* Ti4PbCa3O12 (space group Pm): MPB, on r2SCAN with the gap of HSE06 shortest wavelength at which a waveguide's dispersion is anomalous 670 nm